| formula | symmetry | functional | result | experimental value |
|---|---|---|---|---|
| luzonite Cu3AsS4(110) surface | - | r2SCAN meta-GGA | surface energy 0.38 J m-2 | - |
| yttrium tantalum nitride YTa3N6 | P21/m, No. 11 | HSE06 hybrid DFT | theoretical min. direct gap 0.97 eV | - |
| TeO2 | P3221 | r2SCAN+rVV10 | shear modulus G 25 GPa; Young's modulus of elasticity 61 GPa | TeO2 (amorphous): Young's modulus = 50.7 GPa (298 K, ultrasonic); TeO2 (tetragonal, P41212): shear modulus = 20.42 GPa (293 K, Hill average from single-crystal constants, ultrasonic pulse) |
| TiFe2Co2Ni | P4/nmm | r2SCAN meta-GGA | site magnetic moment (max.) 3.11 μ_B; volume magnetization μ0M 0.08 T; magnitude of the spin polarisation P at the Fermi energy 7 %; energy by which FM order is favored over the best competing order -8 meV per magnetic atom | - |